Simulation summary

Calculations on the reaction HfH(cyclo[CCHCHCHCH])CpCl* → Hf(cyclo[CCHCHCHCH])CpCl* + H* on Hf/N-terminated HfN(100) with rev-vdW-DF2 yield a stretched Hf-H bond length in the TS geometry (bond breaking) of 3.14 angstrom, a magnitude of the imaginary vibrational wavenumber at the saddle point, slab kept rigid of 274 1/cm, a total net Bader charge of the adsorbed species in the TS geometry of -1.32 e and a ΔE_ZPE‡ for the forward reaction of -0.07 eV.